Compound  Space group  Method  Remark  Result
AgGa₃Mg₂  Fmmm, No. 69  r2SCAN  -  absorption cross section per unit volume of a small sphere in water from 400 to 700 nm 10 μm²/μm³; absorption cross section per unit volume of a small sphere in water from 700 to 1350 nm 2.6 μm²/μm³
K5UO6  C2/m  r2SCAN shifted to the HSE06 gap  -  calculated absorption onset relative to the band gap 0.07 eV; direct absorption edge (α = 10 μm⁻¹) 1.33 eV; linear absorption coefficient (direct transitions, 589 nm) 0.00 per μm; ideal PCE at 0.5 μm absorber thickness (direct transitions only) 17.2 %
LaMoN3  R3c  r2SCAN with spin–orbit coupling  -  r²SCAN bandgap including SOC 1.37 eV
AgFe(SeO3)2  Pna21  r2SCAN+U  -  electron occupation of the 4d subshell per silver atom 9.9; centroid of the occupied Ag 4d PDOS (E_VBM = 0) -1.52 eV; electron occupation of the 3d subshell per iron atom 5.6; centroid of the occupied Fe 3d PDOS (E_VBM = 0) -6.27 eV; electron occupation of the 4p subshell per selenium atom 2.1; centroid of the occupied Se 4p PDOS (E_VBM = 0) -5.45 eV
MoNiP₂  Pnma, No. 62  r2SCAN  -  atomic volume 13.0 A^3/atom
ordered Sr₀.₅Ca₀.₅ZnF₄  I-4, No. 82  r2SCAN shifted to the HSE06 gap  -  ordinary refractive index at 589 nm 1.48; refractive index nc at 589 nm 1.47
Hg₂O₄W  C2/c, No. 15  r2SCAN  -  hole mass 3° off [10−1] 0.44 m_e; hole effective mass at 26 degrees from the direction perpendicular to the ab plane 0.97 m_e; hole effective mass along [010] 1.2 m_e
Rb5AtCl4  C2/m  r2SCAN+rVV10  -  atomic volume 38.1 A^3/atom
Sr6AlMo3O14  C2  r2SCAN+U  -  hole effective mass along [10−1] 1.9 m_e; hole effective mass along [101] 6.5 m_e
MgRu₂Sn₂  P4/mbm, No. 127  r2SCAN  -  hyperbolic spectral bandwidth Δ(ħω) 0.00 eV; mean ε2 over 800–2500 nm (interband only, no Drude term) 23
FOV  P2₁/c, No. 14  r2SCAN+U  -  E_form -2.81 eV atom⁻¹
Tb2ErN3  P-3m1  HSE06  4f levels left out  calculated smallest direct band-gap energy Eg,dir 1.25 eV